[revPBE] InLi7O4 [C2/m]: m_e* = 0.67 mₑ